Calculated properties

Formula; System; Functional; Remark; Mean formation energy per adsorbate (3.2 per nm², against H2O(g), CH4(g), HF(g) and H2(g)) [eV]; Mean formation energy per adsorbate (3.8 per nm², against H2O(g), CH4(g), HF(g) and H2(g)) [eV]
adlayer of hfac on Ir(100); 1.86 nm² cell, hfac: hexafluoroacetylacetonate; optB88-vdW//rev-vdW-DF2; "not checked against measurements; a forced packing, past saturation"; 8.56; 9.18